Simulation summary

At the r2SCAN+rVV10 level, a top Zn atom (originally bonded to 3 O) carrying 2 Cl and 1 CH3CN (the surface has 2 H on its O atoms) on bare wurtzite ZnO(10-10) (1.34 nm² cell) (remark: a state may be metastable) shows a Bader charge of the Zn atom of 1.27 e, a total Bader charge on the ligands of -1.19 e, a Δz(Zn), outward positive of 2.19 Å, a shortest bond distance from the Zn atom to the surface of 1.92 Å and a remaining surface coordination of the Zn atom, ligands excluded of 1.